DFT results

CuAl2Se4 (I-42m) / PET-OMAD-S (machine-learned potential) / incompressibility: 41 GPa
Al5CoY (P4/mmm, no. 123) / PBEsol / incompressibility: 100 GPa
ordered InAs0.2Sb0.8 (I-4, no. 82) / SevenNet-0 (machine-learned potential) / incompressibility: 38 GPa
H2AlBr5 (P1, no. 1) / HSE06+D3(BJ) / incompressibility: 7 GPa
Sn2WZrS8 (C2/m, no. 12) / PBEsol / incompressibility: 33 GPa
Cu2AgAu3 (P4/mmm, no. 123) / EAM (force field) / incompressibility: 131 GPa
CaPN (P21/m) / HSE06 / incompressibility: 78 GPa
IrTa3Zr2 (R-3m, no. 166) / PBEsol / incompressibility: 192 GPa